Calculated properties

At the dielectric-dependent r2SCAN hybrid on r2SCAN geometries level, substitutional Ni on the Si site at the 30° Shockley partial dislocation in cubic Si in Fd-3m, #227 (Burgers vector 1/6⟨112⟩, line along ⟨110⟩, glide plane (111), core structure: glide set, with its core atoms paired along the line, one defect per 15.4 Å of line) (remark: the same calculation in r2SCAN missed its lab check) shows a segregation energy from the bulk (charge state -1) to the dislocation core (charge state 0), Fermi level at mid-gap, sign chosen so that positive means attraction of 1.04 eV.